At the HSE level, an Al-site vacancy (VAl) in θ-aluminum oxide (Q = +1, S = 1, Al site, CN 4, avg. d(Al–O) = 1.77 Å, ~C1) (remark: the state is in doubt) shows a total spin population on the Al atoms of -0.01 electrons and a total spin population on the O atoms of 2.01 electrons.

According to G0W0@r²SCAN + r²SCAN relaxation energies, As on the O site (AsO) in indium gallium zinc oxide in R3m (Wyckoff 3a site, coordinated by 1 Ga and 3 Zn, mean neighbour distance 1.98 Å) (remark: the host's gap may be too narrow; not converged with the cell's size; not checked against measurements) has a (0/-) acceptor level above the valence band of 2.98 eV.

According to PBE0-D3(BJ)//ωB97X-D3(BJ), the gas-phase dissociative electron attachment e⁻ + Mo(NtBu)(NH2) → Mo(NH2)⁻ + NtBu (remark: not checked against measurements) has a thermochemical threshold at 0 K of 4.12 eV.

At the optB88-vdW on rev-vdW-DF2 geometries level, an ordered monolayer of the phosphonic acid C10H6F17O3P (R-PO(OH)2 → RPO3H* + ½ H2, R = 1H,1H,2H,2H-perfluorodecyl) on bare Cu(111) (3.04 molecules per nm², 1 per cell) (remark: not checked against measurements) shows a SAM formation energy per molecule vs the unfunctionalized surface and gas-phase precursor (negative if exothermic) of -2.39 eV.

At the ωB97M-V without VV10//ωB97X-D3(BJ) level, gaseous AgF2 (name: silver difluoride) shows a μ_tot of 0.01 D.

At the r²SCAN level, Sc at the Σ5 (310)/[001] symmetric tilt GB in body-centred cubic Mo (ground-state solute position, one solute per 0.78 nm² of boundary) shows a d_min(Sc-Mo) at the Sc solute of 2.70 Å, an atoms-in-molecules (AIM) charge of the Sc solute atom of 1.38 e and a Voronoi volume VV of solute Sc of 18.4 Å3.

At the B2GP-PLYP-D3(BJ)//ωB97X-D3(BJ) level, the dissociation of SiF(NH2)2 into Si(NH2)2 and F in the gas phase (remark: not checked against measurements) shows a bond strength (BDE, 0 K) of 4.56 eV.

At the ωB97M-V//ωB97X-D3(BJ) level, gaseous NbO(NH2)3 (name: triamidooxoniobium) shows a Nb 4d contribution to the orbital occupied by the extra electron at the optimized anion geometry of 75 %, a H 1s contribution to the orbital occupied by the extra electron at the optimized anion geometry of 7 %, a Nb 5s contribution to the orbital occupied by the extra electron at the optimized anion geometry of 6 %, a proportion of the added electron's orbital lying outside the occupied shells of the free atoms at the optimized anion geometry of 4 % and an rms radius of the anion orbital holding the extra electron after geometry relaxation of 1.6 Å.

At the RPBE on r²SCAN+rVV10 geometries level, a single Cu adatom on suspended graphene with one C vacancy, biaxially stretched by 6% (remark: not checked against measurements; leaving the opening costs more) shows a permeation barrier across the sheet, referenced to the landing site of 0.30 eV.

At the LAK ΔSCF on r²SCAN geometries level, a Ga atom (neighbours O at 1.83, 1.84, 1.84 and 1.91 Å; nearest metal Zn at 3.03 Å; 2.52 Å from the defect) at interstitial H (charge +1; as a hydroxyl; nearest metals Zn at 2.2 Å, Ga at 2.5 Å, Ga at 2.8 Å, Zn at 2.8 Å and In at 3.0 Å) in amorphous InGaZnO_x (In/Ga/Zn molar ratio 3/1/2) (remark: not checked against measurements; a learned potential made the glass; without the cell's charged background, about 0.2 eV higher per unit of positive charge) shows a Ga 2p BE shift vs. mean Ga BE of the defect-free film of 0.22 eV.

At the RPBE level, hafnia in P21/c (baddeleyite, a < b < c, β = 100°, compressive load ∥ [001], other σij = 0) (remark: past the first instability in r2SCAN) shows a compressive true stress σ_true at 20% compressive strain of 41.8 GPa, a compressive true stress σ_true at 22% compressive strain of 54.3 GPa, a compressive true stress σ_true at 23.8% compressive strain of 67.0 GPa, a compressive true stress σ_true at 24% compressive strain of 68.1 GPa, a compressive true stress σ_true at 24.5% compressive strain of 66.7 GPa and a compressive true stress σ_true at 25% compressive strain of 66.8 GPa.

At the HSE level, near-interface V_O in a HfO2/SiO2/Si(110) heterostructure (1.9 Å into the amorphous SiO2 from interface 1, the upper (110) face of Si against SiO2, total charge 0, reaction: Si-Si + H2 → Si-H + H-Si) (remark: one path at one site in one model; not checked against measurements) shows an activation energy of the forward reaction of 1.82 eV, a reverse activation energy of 2.31 eV and a reaction energy ΔEr (EFS − EIS) of -0.49 eV.

According to HSE06 on r²SCAN+rVV10 geometries, Ge-doped antipolar orthorhombic Pbca ZrO2 with 6.25% of the cation sites occupied by Ge (Zr30Ge2O64 SQS supercell, one configuration, matched to the polar phase's (001) plane at -1% biaxial strain, own lowest-energy orientation) (remark: not checked against measurements) has a relative energy with respect to the ferroelectric Pca2_1 film of 20.5 meV per formula unit.

At the r²SCAN+rVV10 level, indium and tantalum co-doped ZrO2, antipolar orthorhombic phase (Pbca), at 6.25% and 6.25% of cation sites, respectively (zero external stress, random alloy modelled by one Zr28In2Ta2O64 SQS) (remark: not checked against measurements) shows a pseudocubic lattice parameter, shortest axis of 5.025 Å, an intermediate pseudocubic lattice constant of 5.079 Å and a length of the longest pseudocubic cell edge of 5.252 Å.

According to a mean-field microkinetic model on optB88-vdW//rev-vdW-DF2 (worse than guessing on published processes), thermal-mode ALD of MoSi2, step 1 Mo(C6H6)2, step 2 SiH3Cl, on the Si-terminated tetragonal MoSi2(112) growth surface (doses: 10 Pa for 2 s then 100 Pa for 10 s, with 5 s purges) (remark: this model missed its lab check; the model has no sink for the precursor's carbon, so any that stays limits growth; some by-products' volatility is assumed; saturation is unsure, as dense layers rebuild the surface) has an ALD window lower temperature limit, 50–400 °C scan of 375 °C.

According to r²SCAN+rVV10//rev-vdW-DF2, the reaction MoO2(HCl)(NH)Cl* → MoO2(NH)Cl* + HCl* on Mo/N-terminated β-Mo2N(001) (remark: this method puts whole depositions too far uphill; the program warned about an electronic state) has a surface reaction energy ΔE, each adsorbate in its own cell of -0.06 eV.